DFT results

- As2 H3 Sr2 Ti2 (I4/mmm, tetragonal): r2SCAN+rVV10 net spin moment 0.00 μB/atom
- CuBeSeI (P-4m2): r2SCAN+rVV10 net spin moment 0.00 μB/atom